DFT results

r2SCAN gives Mg3RuO5 (Imma) a ΔH_f of -2.34 eV/atom.
r2SCAN gives Cs2NaOsO6 (P1) a ΔH_f of -1.43 eV/atom.
r²SCAN+U gives CuO (Pbcm) a ΔH_f of -0.78 eV/atom. As measured, CuO (monoclinic, C2/c) has a formation enthalpy of -157.3 kJ/mol.
r2SCAN predicts that CaVO3F (P21/m) has a ΔH_f of -3.13 eV/atom.
r2SCAN gives CdFe2Te4 (I-42m) a ΔH_f of -0.14 eV/atom.
HSEsol gives RbLuCl3 (P63/mmc) a ΔH_f of -2.01 eV/atom.
r2SCAN predicts that Cd2Sb2O7 (P21) has a ΔH_f of -1.42 eV/atom.
r2SCAN gives NiPdF4 (P2_1/c) a ΔH_f of -1.81 eV/atom.